LDA predicts that In<sub>3</sub>GaAlP<sub>5</sub> (space group R3m, no. 160) has a formation energy from the elements of -0.30 eV/atom. GGA-PBEsol predicts that a 2D form of ZrSnSe<sub>3</sub>Te (in-plane ε<sub>xx</sub> = ε<sub>yy</sub> = +3%) has a mean NN distance of 2.709 Å, a geometric thickness (center to center of the outermost atoms) of 3.403 Å, a minimum first-shell distance around Sn of 2.745 Å and a largest Sn–ligand distance in the first coordination shell of 3.061 Å.